Computed values

At the r2SCAN+rVV10 level, the band of the umbrella of GeH3 bonded to Si (mixed with the umbrella of GeH3 bonded to Ge; one mode per cell) at the reacting site after the step Ge2H6(g) → GeH3* + GeH3* (at the two atoms of one dimer (bare Si and bare Ge)) on otherwise hydrogen-saturated 2×1 silicon (001) surface (2.4 nm² supercell) (remark: not checked against measurements; the product may have lower forms) shows an IR band intensity per simulation cell (electric field along the surface normal) of 160 km/mol.
At the binary-encounter-Bethe (BEB) theory on Hartree-Fock orbitals with an ωB97M-V threshold level, gaseous P(vinyl) (name: vinylphosphorus) (remark: this method missed its lab check) shows a maximum total electron ionization cross section σ_max of 8.51 Å².
At the HISS level, a Si vacancy with added H near the interface of HfO2/SiO2 on Si(001) (3.0 Å into the silicon from its upper (001) interface with SiO2 (interface 1)) (remark: one site in one model; a nearby site is lower; a lower state of another sort isn't counted; not checked against measurements) shows a binding energy of H relative to a free H atom (positive if bound), charge state +1 before and after binding of 3.41 eV, a binding energy of H relative to a free H atom (positive if bound), charge state 0 before and after binding of 3.57 eV, a binding energy of H relative to a free H atom (positive if bound), charge state -1 before and after binding of 3.19 eV, a dissociation energy to release a free H atom with the Fermi level at the VBM of Si (positive if bound) of 3.41 eV, a H binding energy with respect to the isolated atom, Fermi energy at the centre of the Si band gap (positive if binding is favourable) of 3.57 eV and a dissociation energy to release a free H atom with the Fermi level at the CBM of Si (positive if bound) of 3.19 eV.
At the r2SCAN level, a Ga atom (bonded to 4 O; 3.52 Å from the defect) at an O vacancy holding one H (charge -1; as H on metal; the missing O was bonded to 2 In and 2 Zn; nearest metals Zn at 1.7 Å, Zn at 2.0 Å, In at 2.3 Å, In at 2.4 Å and Ga at 3.5 Å) in a-InGaZnO (In:Ga:Zn = 5:1:3) (remark: not checked against measurements; a learned potential made the glass; it may ionize in a larger cell; metals trap two of the electrons, and in HSE06 such forms are almost never as stable as charge +1; without the cell's charged background, about 0.2 eV higher per unit of positive charge; with the core hole its sign may differ) shows an initial-state Ga 1s core-level binding energy shift relative to the Ga average in the defect-free film of 0.40 eV and a ΔEB(Ga 1s, initial state) with respect to the same site in the defect-free cell of 0.20 eV.
At the LDA level, polar orthorhombic (Pca21) HfO2 with Mg on 3.12% of the cation sites and Ta on 6.25% of the cation sites (stress-free, one quasi-random Hf29Ta2MgO64 cell, single domain, axis 1 the long one and 3 along the polarization as counted from fluorite) (remark: not checked against measurements) shows a stiffness tensor element c44 of 94 GPa, a stiffness tensor element c55 of 98 GPa and a stiffness tensor element c66 of 139 GPa.
At the r2SCAN level, an O atom (bonded to 3 In and 1 Ga at 1.89 to 2.28 Å) in a-In-Ga-O (cation ratio In:Ga = 2:1) (sample 8, generated by quenching, no defect introduced) (remark: such values missed their lab check; a learned potential made the glass) shows a ¹⁷O QCC (C_Q) of 2.85 MHz and a ηQ of 0.76.
At the PBEsol on r2SCAN geometries level, a Sc atom occupying a Hf lattice site (Sc_Hf) in HfN [Fm-3m] (element-rich limits at μi = μi(pure element) or where a vacancy formation energy reaches zero, other compounds neglected) (remark: not checked against measurements) shows a heat of solution of bulk scandium at the Hf-rich limit of -1.19 eV and a heat of solution of bulk scandium at the N-rich limit of -3.08 eV.
At the r2SCAN+rVV10 level, the removal of one surface atom as NH3(g) on GaN (10-10) slab with every top Ga bonded to one OH and every top N to one H, plus 4.1 adsorbed HF per nm² (surface unit cell of 0.99 nm²) (remark: not checked against measurements; a rebuilt layer, which a real surface needn't reach; an upper bound) shows an energy of removal at the most favourable site found, using surface ligands where any are needed of 0.65 eV.
According to r2SCAN, LiF [Fm-3m] (pure shear stress on the (110) plane in the [1-10] direction) (remark: past the first instability in r2SCAN) has a lowest phonon frequency at 14% shear strain (small-supercell wavevectors, translational modes excluded, negative if imaginary) of -3.20 THz and a lowest phonon frequency at 21% shear strain (small-supercell wavevectors, translational modes excluded, negative if imaginary) of -5.58 THz.
At the rev-vdW-DF2 level, subsurface interstitial O under the Al/Co-terminated CoAl(110) surface (the most weakly bound atom of an adsorbed layer of 4.4 O atoms/nm² (3 per cell), with the others left on the surface, most stable site 2.15 to 4.3 Å deep) (remark: magnetic, but relaxed without spin) shows a maximum displacement d_max of any host atom in response to all O in the supercell of 0.61 Å and a host deformation energy E_def (per cell, all O atoms combined) of 2.18 eV.
At the PBEsol + Landauer transport level, Cl at the Σ3 (112)[1-10] symmetric tilt grain boundary (coherent twin) in bcc W (substituting for W, 2.71 solute atoms per nm²) (remark: the same calculation in r2SCAN missed its lab check on pure metals' clean boundaries; may not be converged) shows a solute-induced increase in specific grain boundary resistance of 0.439 fΩ m², a specific resistance (resistance × area) of 1.40 fΩ m², an average probability of electron reflection of 56.4 % and a Landauer conductance per unit area of 0.4017 ×10¹⁵ S/m².
At the rev-vdW-DF2 level, bond cleavage in adsorbed MoOBr4 yielding MoBr4* + O* on the Mo/Si termination of tetragonal MoSi2(110) shows a molybdenum-oxygen distance in the activated complex (bond being broken) of 3.12 Å, a rigid-slab imaginary frequency at the first-order saddle point, given as a positive number of 71 cm^-1, a Bader charge on the adsorbate in the transition state (net) of -2.26 e and a ZPE difference between transition state and initial state of -0.02 eV.